zinc-blende SiC (3C, F-43m) with 6.25% V substitution on the Si sublattice (3.0×10²¹ dopants/cm³) (periodic array of neutral dopants, at the undoped r2SCAN lattice, site symmetry -42m, no spin-orbit coupling) was studied in r²SCAN (remark: not checked against measurements; another form is close in energy, and other methods may prefer it), where its V character at the bottom of the conduction band equals 13 % and its conduction band edge spin splitting (minority minus majority) equals 0.035 eV. SnO2 (P42/mnm) with V on 4.17% of the Sn sites (1.1×10²¹ cm⁻³) (periodic array of neutral dopants, at the undoped r2SCAN lattice, no spin-orbit coupling) was studied in r²SCAN (remark: not checked against measurements), where its V character at the bottom of the conduction band equals 0.9 % and its conduction band edge spin splitting (minority minus majority) equals 0.003 eV.